hybrid DFT (HSE06) run on nitrogen substituting for oxygen near the interface of amorphous Al2O3 on amorphous InGa3Zn2O8, site with 2 Ga and 2 Zn neighbors in amorphous InGa3Zn2O8, 2.5 Å away from interface 1 (remark: one site in one model; a metastable level; the glass itself may hold the carrier; includes a wider rearrangement of the stack; not converged with the cell's size; an unsure charge correction; this method missed its lab check) finished: (+2/+1) charge transition level above the VBM of amorphous InGa3Zn2O8 = 2.47 eV, separation between the amorphous InGa3Zn2O8 conduction-band edge and the +2/+1 trap level, EC − Et = 0.39 eV, (+2/+1) charge transition level above the VBM of amorphous Al2O3 = 2.23 eV, separation between the amorphous Al2O3 conduction-band edge and the +2/+1 trap level, EC − Et = 3.21 eV